Simulation summary

Calculations on HfMn2As2 in I4/mmm (-1% (110) biaxial strain) with PET-OMat-S (machine-learned potential) yield an energy relative to the unstrained structure of 2.274 meV per atom and an average in-plane stress (tensile positive) of -2.512 GPa.